a t-ZrO₂ (101) slab in vacuum (P42/nmc, 6 cation layers) (hkl for a 3.6 × 3.6 × 5.2 Å cell, adsorbate-free, 2 Zr → Lu substitution + 1 O vacancy per 45 Å² cell, Lu in cation layer 2 (surface = 1)) was studied in PBEsol on r2SCAN+rVV10 geometries (remark: not checked against measurements), where its solution energy (taking up bixbyite Lu2O3 and giving off monoclinic ZrO2) equals -0.467 eV per Lu and its change on doping in the vacuum-level step (face near the dopants minus far face) equals -0.89 eV.